We ran LDA on Cd_Ta in L12 TaIr₃ [Pm3̄m, no. 221] (1 in every 8 substituted) and found that its D(E) averaged from about 0.4 eV below to about 0.4 eV above E_F is 0.559 states/eV per atom. When rhombohedral Y₈BTe₄S₃ [R3̄m, no. 166] is calculated with PBEsol, the D(E) averaged from about 0.4 eV below to about 0.4 eV above E_F is 0.326 states/eV per atom. When Sn_Si in orthorhombic Fe₅Si [Cmmm, no. 65] (1 in every 6 substituted) is calculated with PBEsol, the D(E) averaged from about 0.4 eV below to about 0.4 eV above E_F is 0.948 states/eV per atom, the spin polarisation near the Fermi level is 17.98 %, the cell spin magnetic moment is 53.6 μB and the largest local magnetic moment (spin contribution) is 2.283 μB. When cubic CuInSn [F4̄3m, no. 216] is calculated with AM05, the D(E) averaged from about 0.4 eV below to about 0.4 eV above E_F is 0.350 states/eV per atom. When Cd_Ga (site 1 of 2) in triclinic GaAl₂N₂As [P1, no. 1] (1 in every 8 substituted) is calculated with TM, the D(E) averaged from about 0.4 eV below to about 0.4 eV above E_F is 0.061 states/eV per atom. When a vanadium-on-Ti substitution in hexagonal Ti₃Nb₂Ge₃ [P6₃/mcm, no. 193] (1 in every 12 substituted) is calculated with PBEsol, the D(E) averaged from about 0.4 eV below to about 0.4 eV above E_F is 0.749 states/eV per atom, the spin polarisation near the Fermi level is 1.65 % and the largest local magnetic moment (spin contribution) is 0.507 μB. We ran HSE06 on hexagonal FeCo₄ [P6̄m2, no. 187] and found that its D(E) averaged from about 0.4 eV below to about 0.4 eV above E_F is 0.473 states/eV per atom, its spin polarisation near the Fermi level is -53.74 % and its largest local magnetic moment (spin contribution) is 3.104 μB. When Ca2Pd2SnGe3 [Cm] is calculated with SOGGA, the D(E) averaged from about 0.4 eV below to about 0.4 eV above E_F is 0.349 states/eV per atom.